crystal	space group	functional	remark	net magnetic moment [μB/atom]
BiHgAu3Ca	R3m, no. 160	r²SCAN	-	0.00
D03 BeFe3	Fm-3m, no. 225	r²SCAN	-	1.91
Ru2TaEr	Fm-3m, no. 225	r²SCAN	4f moments left out	0.00
Ti6FeSbO16	Pmmm, no. 47	r2SCAN+U	-	0.00
AlZn2Cu	P4mm, no. 99	PBEsol	-	0.00
tetragonal FeMnAs	P4/nmm, no. 129	r²SCAN	the magnetic order is undecided	0.93
InGaTe2	I4/mcm	HSE06+D3	-	0.00
Ga3Co2La3O12	Ia-3d, no. 230	r²SCAN	-	0.00
PtI2	Im-3m, no. 229	r²SCAN	-	0.00
Ni7CoB8	Cmm2, no. 35	r²SCAN	-	0.00
Sc3Lu2Ge3	P63/mcm, no. 193	PBEsol	-	0.00
NbMgO3	R3c, no. 161	r²SCAN	-	0.20
V3Hf4C3Cl7F	P3m1, no. 156	r²SCAN	-	0.00
VTl5O5	P21, no. 4	r2SCAN+rVV10	-	0.00
Li2BiSbSeS3	R3m	r2SCAN+rVV10	-	0.00
PdS2	P-3m1, no. 164	HSE06+D3	-	0.00